TaAg5Pt3 intermetallic (Imm2, orthorhombic)
functional: DFT-r2SCAN
E_form: -0.10 eV/atom

tantalum cobalt phosphide (Ta4CoP) (P4/mcc, tetragonal)
functional: r2SCAN+rVV10
remark: doubtful: it includes the strain energy of another functional's geometry
E_form: -0.49 eV/atom

ordered Mg0.2Hg0.8Se (I-4m2, tetragonal)
functional: DFT-PBEsol
E_form: -0.39 eV/atom

TlSe-type InTe
functional: DFT-PBEsol
E_form: -0.25 eV/atom
measured: formation enthalpy = -17.2 kcal/mol, or -0.373 eV/atom (298 K)

Zn2Sn2P3Sb (C2, monoclinic)
functional: DFT-r2SCAN
E_form: -0.20 eV/atom

barium strontium gold oxide (BaSr4Au2O8) (I4/mmm, tetragonal)
functional: DFT (LDA)
remark: doubtful: it includes the strain energy of another functional's geometry
E_form: -2.36 eV/atom

indium zirconium telluride (In2ZrTe3) (C2/m, monoclinic)
functional: DFT-HSE06
remark: doubtful: it includes the strain energy of another functional's geometry
E_form: -0.62 eV/atom

TaNb5C3Se6 (Cm, monoclinic)
functional: rVV10
E_form: -0.76 eV/atom

Hf2TaSe6 (R-3)
functional: PET-OMAD-S (machine-learned potential)
remark: doubtful: it includes the strain energy of another functional's geometry
E_form: -1.13 eV/atom

V3CrPt4 intermetallic (I4/mmm, tetragonal)
functional: RPA@PBEsol
remark: doubtful: it includes the strain energy of another functional's geometry
E_form: -0.51 eV/atom

Cd5SeS2Te2 (Cm, monoclinic)
functional: TPSS
remark: doubtful: it includes the strain energy of another functional's geometry
E_form: -0.50 eV/atom

barium calcium bromide (BaCa2Br6) (P-31m, trigonal)
functional: WC
remark: doubtful: it includes the strain energy of another functional's geometry
E_form: -2.22 eV/atom

SrPtZn intermetallic (Pnma, orthorhombic)
functional: DFT-HSE06
remark: doubtful: it includes the strain energy of another functional's geometry
E_form: -0.75 eV/atom

scandium uranium cobalt germanide (Sc3UCo6Ge2) (P3m1, trigonal)
functional: DFT-r2SCAN
E_form: -0.35 eV/atom

Y2LuAu5 intermetallic (Amm2, orthorhombic)
functional: DFT (LDA)
remark: doubtful: it includes the strain energy of another functional's geometry
E_form: -0.87 eV/atom

Cs2RbNa15As6 (P31m)
functional: PET-OMAD-S+D3(BJ) (machine-learned potential)
E_form: -0.39 eV/atom

V3WC4 (Fmm2)
functional: DFT-r2SCAN
E_form: -0.19 eV/atom

Sr6AlSb2 (P-62m)
functional: BLYP
remark: doubtful: it includes the strain energy of another functional's geometry
E_form: -0.76 eV/atom

Hf2NbTe2 (I4/mmm), sheet, 1 layer
functional: rev-vdW-DF2
E_form: -0.51 eV/atom

Bi6SeS5Te3 (Cm, monoclinic)
functional: PET-OMat-S+D3(BJ) (machine-learned potential)
E_form: -0.33 eV/atom

RbScGeBr6 (P312)
functional: DFT-PBEsol
E_form: -1.52 eV/atom

ScAuGa intermetallic (P-62m, hexagonal)
functional: PET-OMat-S (machine-learned potential)
E_form: -0.74 eV/atom

CsRbLi2SiO4 (P-1, triclinic)
functional: DFT-r2SCAN
E_form: -2.43 eV/atom

Zn2AlInN2O2 (Pc, monoclinic)
functional: DFT-r2SCAN
E_form: -1.26 eV/atom